First-principles data

compound & symmetry & system & method & a [angstrom] & mean distance between the dopant and its 6 nearest neighbours [angstrom] & relative change in mean atomic volume [%] \\
\hline
rock-salt SrS & Fm$\bar{3}$m & selenium substituting for sulfur (SeS), 1 in 27 & r2SCAN & 6.052 & 3.074 & 0.454 \\